Compound & Space group & Functional & Anisotropic Eliashberg Tc (r2SCAN) [K] \\
\hline
SrLi2Ge2 & #139 & anisotropic Eliashberg theory in r²SCAN & 0.0 \\